At the LC-ωPBE-D3(BJ)/SMD//B3LYP-D4 level, the splitting of the silicon model compound SiH(SiH3)2-SiH3 at the Si-Si bond by the OH⁻ anion in water (6 added explicit waters, c(etchant) = 1 mol/L, along the associative path) (remark: this method missed its lab check) shows a G(product complex) − G(separated reactants) at 25 °C of -47.4 kJ/mol.

According to PBE0-D3(BJ)/SMD//B3LYP-D4, H3O⁺-assisted cleavage of the In–N bond by HF in water for the InCl2(H2O)-NHIn(OH)2(H2O) cluster model of InN (3 additional explicit water molecules, 1 M preassociated etchant, incoming ligand binds to the metal first) (remark: this method missed its lab check; a structure keeps a stray imaginary mode; includes the metal's uptake of water; the metal may hold too few waters; forms with a further bridge, which can be much lower, were left out) has a G(product complex) − G(separated reactants) at 25 °C of -108.1 kJ/mol.

According to ωB97M-V/C-PCM//B3LYP-D4, Si-Ge bond oxidation of the SiGe model cluster SiH2(OH)-GeH3 by aqueous peroxyacetic acid/HF (3 more explicit waters, c(etchant) = 1 mol/L, etchant preassembled, oxidation in multiple steps) (remark: this method missed its lab check) has a G(product complex) − G(separated reactants) at 25 °C of -443.3 kJ/mol.

According to ωB97M-V/SMD//B3LYP-D4, Si-Si scission by F⁻(aq) (Si model cluster: SiH(SiH3)2-SiH3) (2 added explicit waters, c(etchant) = 1 mol/L, along the associative path) (remark: this method missed its lab check) has a G(product complex) − G(separated reactants) at 25 °C of -31.3 kJ/mol.

At the ωB97M-V/C-PCM//B3LYP-D4 level, breaking of the aluminum-oxygen (Al-O) bond of the Al2O3 model cluster Al(OH)2(H2O)-OAl(OH)2(H2O) by ethanedioic acid in water (pathway with the entering group first bound to the metal, at 1 M etchant with 3 more explicit waters) (remark: this method missed its lab check; includes the metal's uptake of water; the metal may hold too few waters; forms with a further bridge, which can be much lower, were left out) shows a G(product complex) − G(separated reactants) at 25 °C of -99.2 kJ/mol.

At the ωB97M-V/C-PCM//B3LYP-D4 level, the aqueous cleavage of the Sn-O bond of Sn(OH)3-OSn(OH)3 (a cluster model of SnO2) by HF (4 further explicit waters, etchant at 1 mol/L, a path on which the metal first binds the new group) (remark: this method missed its lab check; includes the metal's uptake of water; the metal may hold too few waters; forms with a further bridge, which can be much lower, were left out) shows a G(product complex) − G(separated reactants) at 25 °C of -120.7 kJ/mol.

According to ωB97M-V/C-PCM//B3LYP-D4, the aqueous cleavage of the Si-O bond of Si(OSiH3)F2-OSiH3 (a cluster model of SiO2) by F⁻ (2 further explicit waters, etchant at 1 mol/L, associative path) (remark: this method missed its lab check) has a G(product complex) − G(separated reactants) at 25 °C of -17.1 kJ/mol.

At the LC-ωPBE-D3(BJ)/SMD//B3LYP-D4 level, the rupture of the Si–N bond of Si(NHSiH3)(NH2)2-NHSiH3 (a molecular model of silicon nitride) by the OH⁻ anion together with the N(CH3)4⁺ cation in water (1 M pre-complexed etchant, +3 explicit H2O, associative route) (remark: this method missed its lab check) shows a G(product complex) − G(separated reactants) at 25 °C of -26.2 kJ/mol.

At the DLPNO-CCSD(T)/CBS//B3LYP-D4 plus ωB97M-V/SMD solvation level, the aqueous cleavage of the Si-Si bond of SiH(OH)2-SiH3 (a cluster model of silicon) by NH2O⁻ (3 further explicit waters, etchant at 1 mol/L, associative path) (remark: this method missed its lab check) shows a G(product complex) − G(separated reactants) at 25 °C of -123.3 kJ/mol.

According to LC-ωPBE-D3(BJ)/SMD//B3LYP-D4, the rupture of the Si–N bond of Si(NH2)2(OH)-N(SiH3)2 (a molecular model of silicon nitride) by the HF2⁻ anion together with the NH4⁺ cation in water (1 M pre-complexed etchant, +3 explicit H2O, associative route) (remark: this method missed its lab check) has a G(product complex) − G(separated reactants) at 25 °C of -52.7 kJ/mol.

According to r2SCAN-D4/SMD//B3LYP-D4, Si-Si scission by F⁻(aq) (Si model cluster: Si(SiH3)(OH)2-SiH3) (6 added explicit waters, c(etchant) = 1 mol/L, along the associative path) (remark: this method missed its lab check) has a G(product complex) − G(separated reactants) at 25 °C of -96.5 kJ/mol.

According to ωB97M-V/C-PCM//B3LYP-D4, rupture of the Si–O bond of Si(OSiH3)3-OH (a molecular model of SiO2) by F⁻-assisted water attack in aqueous medium (3 added explicit waters, c(etchant) = 1 mol/L, along the associative path) (remark: this method missed its lab check) has a G(product complex) − G(separated reactants) at 25 °C of 21.6 kJ/mol.

According to ωB97M-V/C-PCM//B3LYP-D4, aqueous acid hydrolysis of the Si-H bond of SiH2(SiH3)-H, a cluster model of silicon, with H3O⁺ (direct reaction in 1 M etchant without forming an adduct, 3 extra explicit solvent waters) (remark: this method missed its lab check; a structure keeps a stray imaginary mode; probably too high, as the hydronium must stay beside the bond) has a G(product complex) − G(separated reactants) at 25 °C of 1.5 kJ/mol.

At the PBE0-D3(BJ)/SMD//B3LYP-D4 level, Ge–O scission by HF2⁻(aq) in the Ge(OH)F2-OSiH3 cluster representing the oxide of SiGe (3 added explicit waters, c(etchant) = 1 mol/L, along the associative path) (remark: this method missed its lab check) shows a G(product complex) − G(separated reactants) at 25 °C of -39.1 kJ/mol.

According to ωB97M-V/SMD//B3LYP-D4, the aqueous GaCl2(H2O)-OGa(OH)2(H2O) + HF2⁻ reaction (Ga–O cleavage, Ga2O3 cluster model) (pathway with the entering group first bound to the metal, at 1 M etchant with 3 more explicit waters) (remark: this method missed its lab check; includes the metal's uptake of water; the metal may hold too few waters; forms with a further bridge, which can be much lower, were left out) has a G(product complex) − G(separated reactants) at 25 °C of -13.7 kJ/mol.

At the LC-ωPBE-D3(BJ)/SMD//B3LYP-D4 level, the rupture of the Si–N bond of Si(NH2)2(OH)-NH2 (a molecular model of silicon nitride) by the OH⁻ anion together with the N(CH3)4⁺ cation in water (1 M pre-complexed etchant, +3 explicit H2O, associative route) (remark: this method missed its lab check) shows a G(product complex) − G(separated reactants) at 25 °C of -44.1 kJ/mol.

At the LC-ωPBE-D3(BJ)/SMD//B3LYP-D4 level, the aqueous cleavage of the Si-Ge bond of SiH2(OH)-GeH3 (a cluster model of SiGe) by HF2⁻ with NH4⁺ (3 further explicit waters, etchant at 1 mol/L, its parts already together, associative path) (remark: this method missed its lab check) shows a G(product complex) − G(separated reactants) at 25 °C of -82.8 kJ/mol.

According to ωB97M-V/SMD//B3LYP-D4, the Si-Si bond-cleavage reaction of SiH2(NH2)-SiH3 with OH⁻ in aqueous medium (Si-rich silicon nitride cluster model) (3 added explicit waters, c(etchant) = 1 mol/L, along the associative path) (remark: this method missed its lab check) has a G(product complex) − G(separated reactants) at 25 °C of -98.8 kJ/mol.

At the ωB97M-V/SMD//B3LYP-D4 level, the aqueous Si(OH)3-GeH3 + NH2O⁻ reaction (Si–Ge cleavage, SiGe cluster model) (3 added explicit waters, c(etchant) = 1 mol/L, along the associative path) (remark: this method missed its lab check) shows a G(product complex) − G(separated reactants) at 25 °C of -108.1 kJ/mol.

According to PBE0-D3(BJ)/SMD//B3LYP-D4, the breaking of the Si-O bond in a cluster model of SiO2, Si(OH)2F-OSiH3, on reaction with HF in the aqueous phase (6 added explicit waters, c(etchant) = 1 mol/L, along the associative path) (remark: this method missed its lab check) has a G(product complex) − G(separated reactants) at 25 °C of 15.2 kJ/mol.

According to LC-ωPBE-D3(BJ)/SMD//B3LYP-D4, the aqueous Si(CH3)(NH2)2-NHSiH3 + H2PO4⁻ reaction (Si–N cleavage, SiCN cluster model) (3 added explicit waters, c(etchant) = 1 mol/L, along the associative path) (remark: this method missed its lab check) has a G(product complex) − G(separated reactants) at 25 °C of -63.6 kJ/mol.

According to LC-ωPBE-D3(BJ)/SMD//B3LYP-D4, Ge–O bond cleavage in Ge(OH)3-OSiH3 (a cluster model of SiGe oxide) by H3PO4 in aqueous solution (1 explicit waters beyond the reactants, c(etchant) = 1 mol/L, associative) (remark: this method missed its lab check) has a G(product complex) − G(separated reactants) at 25 °C of 17.1 kJ/mol.

At the PBE0-D3(BJ)/SMD//B3LYP-D4 level, the aqueous Hf(OH)3-OHf(OH)3 + HF2⁻ reaction (Hf–O cleavage, HfO2 cluster model) (pathway with the entering group first bound to the metal, at 1 M etchant with 4 more explicit waters) (remark: this method missed its lab check; includes the metal's uptake of water; the metal may hold too few waters; forms with a further bridge, which can be much lower, were left out) shows a G(product complex) − G(separated reactants) at 25 °C of -138.7 kJ/mol.